{"formula": "Y₂C₃N₆", "sg": "#12", "case": "-3% biaxial strain in the (001) plane", "xc": "HISS", "atomic volume [Å³ per atom]": 12.0}
{"formula": "MgP₂O₆", "sg": "#12", "xc": "rMS-RPBEl", "E_form [eV per atom]": -2.06}
{"formula": "RbCa₃ZnPAs₂", "sg": "#25", "xc": "hybrid DFT (HSE06)", "CBM effective mass [mₑ]": 0.23}
{"formula": "FeNi2Te4", "sg": "C2/m", "case": "at 7.5 GPa", "xc": "N12", "calculated VBM–CBM gap [eV]": 0.00}
{"formula": "SrZnO₂", "sg": "#62", "case": "at 4 GPa", "xc": "DFT (r2SCAN)", "softest optical mode frequency at q = 0 (negative if unstable) [cm-1]": 39.87}
{"formula": "HfCuRhIn", "sg": "#216", "xc": "DFT (r2SCAN)", "remark": "without LO-TO splitting", "top zone-centre optical mode [cm-1]": 170}
{"formula": "RbNaCdF₆", "sg": "#149", "xc": "hybrid DFT (HSE06)", "atomic volume [Å³ per atom]": 19.6}
{"formula": "YTi₂N₃", "sg": "#164", "case": "on the lattice of YZr2N3", "xc": "PBEsol+DMFT", "calculated VBM–CBM gap [eV]": 0.00}
{"formula": "ordered HfTe₀.₇₅Se₀.₂₅", "sg": "#5", "xc": "LAK", "remark": "doubtful: it includes the strain energy of another functional's geometry", "E_form [eV per atom]": -0.64}
{"formula": "Zr₅Mo₂", "sg": "#139", "xc": "PBEsol+DMFT", "largest paramagnetic-state d-shell local moment at long times [μB]": 0.212, "largest instantaneous d-electron local moment [μB]": 1.778, "quasiparticle mass renormalization": 1.060}
{"formula": "TaNbCo₃Cu", "sg": "#160", "xc": "DFT (r2SCAN)", "calculated VBM–CBM gap [eV]": 0.00}
{"formula": "ordered Ga₀.₅Al₀.₅P", "sg": "#12", "case": "at 2 GPa", "xc": "r2SCAN+D3(BJ)", "remark": "without LO-TO splitting", "top zone-centre optical mode [cm-1]": 490}
{"formula": "Ga₂AlBN₄", "sg": "#111", "xc": "hybrid DFT (HSE06)", "remark": "without LO-TO splitting", "top zone-centre optical mode [cm-1]": 775}
{"formula": "Ag4CaSb2", "sg": "R-3m", "xc": "HSE12s+SOC", "atomic volume [Å³ per atom]": 22.8}
{"formula": "PSF₃", "sg": "#31", "case": "at 0.5 GPa", "xc": "HSE06+BSE", "binding energy of the lowest Q = 0 exciton [eV]": 2.396, "first bright exciton energy EX [eV]": 3.933, "index of refraction at 589 nm (excitons included)": 1.618}
{"formula": "Ba₃S₂Se", "sg": "#164", "xc": "rMGGAC", "hole eff. mass (directional harmonic avg.) [mₑ]": 0.720}